First-principles data

Formula, Symmetry, System, Method, Remark, Enthalpy of formation [eV atom⁻¹]
Cd2HgSnTe4, #1, -, HSE06 hybrid DFT, -, -0.36
Fe4ZnGaN2, #187, -, DFT (PBEsol), doubtful: it relaxed to a cell whose proportions differ from the given one's by over 8%, -0.17
ZnSiBiSb, #24, -, vdW-DF3-opt2, -, 0.15
C8H7BrS2, P-1, -, r²SCAN+D3(BJ)-ATM, -, -0.03
ScTlF6, #148, -, PET-MAD-S 1.6 (machine-learned potential), -, -3.13
Fe2Cu3Ge, #194, -, DFT (PBEsol), -, 0.15
ordered Sn0.375Ge0.625Se, #8, ordered Cm structure with 25% unlike-atom pairs, r²SCAN+rVV10, -, -0.30
CuPt2AgAl4, #47, -, r2SCAN meta-GGA, -, -0.56
YLuSn, P4/nmm, -, DFT (PBEsol), -, -0.64
Cs2TiI6, Fm-3m, -, N12, -, -1.09
Cu2Sn, P63/mmc, -, DFT (PBEsol), -, 0.13
WPt2S3Se3, #8, -, r²SCAN+rVV10, -, -0.39
Pb4Sn3S7, Imm2, -, rev-vdW-DF2, doubtful: it includes the strain energy of another functional's geometry, -0.63
AuInO2, #194, -, optB88-vdW, -, -1.13
Ta3Co4Ag, #156, -, PET-OMat-S (machine-learned potential), -, 0.29
Ta3Mo5, #44, -, PET-OMat-S (machine-learned potential), -, -0.14